Computed values

Task: estimate the r2SCAN+rVV10 result for RuO4 adsorbed on a full inhibitor layer of 1-octanethiol (bound by OctSH → C8H17S* + ½ H2; 5.7 per nm²), less one molecule per cell, on bare Ru(0001) surface (surface cell area 1.57 nm²) (remark: the reference layer relaxed to a lower form).
Answer: shortest distance from the molecule's O to the surface's Ru 1.96 Å, height of the precursor's Ru above the undisturbed layer's top heavy atom -8.3 Å and net Bader charge of the adsorbed molecule -1.58 e